Calculated properties

| crystal | space group | method | bulk modulus in HSE06 [GPa] | shear modulus in HSE06 [GPa] | Young's modulus in HSE06 [GPa] |
|---|---|---|---|---|---|
| MgVO3 | Cmcm | hybrid DFT (HSE06) | 121 | 39 | 106 |
| Cs2Li2GeO4 | P-1 | hybrid DFT (HSE06) | 37 | 19 | 49 |